When an additional platinum atom in the amorphous Si<sub>2</sub>N<sub>2</sub>O matrix (charge 0, mean over cells' lowest sites) is calculated with r2SCAN (remark: a learned potential made the glass; the guest binds to a flaw of the glass in some cells), the Bader charge on the Pt atom is -0.38 e and the total magnetization is 0.0 μB.
When Pt on W's site in amorphous W39Si23N38 (mean over sites) is calculated with r2SCAN (remark: a learned potential made the glass), the Bader charge on the Pt atom is -0.74 e, the volume of the Bader basin of Pt is 19.7 Å^3, the μ(Pt) is 0 μB and the first-neighbour distance of the Pt atom is 2.17 angstrom.